Computed values

* orthorhombic Cd<sub>2</sub>Mg<sub>2</sub>RbKCs<sub>2</sub>Sb<sub>4</sub> (#42), -1.2% [100] uniaxial strain: DFT-PBEsol (remark: doubtful: the gap is so narrow that the bands may be inverted) mean electron mass 0.13 electron masses
* MoW3Te8 (Imm2), +2% biaxial strain in the (010) plane: r²SCAN+rVV10 mean electron mass 0.55 electron masses
* triclinic C<sub>8</sub>H<sub>9</sub>NOSe (#2), under 1.5 GPa pressure: rVV10 (remark: doubtful) mean electron mass 3.57 electron masses
* MgZn3Hg2S2Se4 (Cm): GLLB-SC mean electron mass 0.12 electron masses
* orthorhombic Y<sub>2</sub>S<sub>3</sub> (#70), biaxial ε<sub>∥</sub> = +1%, (001) plane: DFT-PBEsol mean electron mass 0.44 electron masses
* B2PN (I-42d): DFT-PBEsol mean electron mass 0.33 electron masses
* tetragonal Hf<sub>3</sub>SrBa<sub>2</sub>O<sub>9</sub> (#123): DFT-PBEsol mean electron mass 0.46 electron masses
* orthorhombic HfO<sub>2</sub> (#29): HLE16 mean electron mass 1.56 electron masses
* monoclinic C<sub>2</sub>H<sub>6</sub>Hg<sub>2</sub>O<sub>6</sub>Te<sub>2</sub> (#15), under 6 GPa pressure: rVV10 mean electron mass 0.51 electron masses
* tetragonal Mg<sub>2</sub>Pb<sub>2</sub>SeTe<sub>3</sub> (#115): HSEsol mean electron mass 0.71 electron masses
* orthorhombic B<sub>8</sub>P<sub>6</sub>SbAs (#38), under uniaxial strain of -3.6% in the [001] direction, other dimensions fixed: TM mean electron mass 0.29 electron masses
* orthorhombic rubidium mercury scandium telluride (RbHg2ScTe4) (I222, #23): rSCAN mean electron mass 0.58 electron masses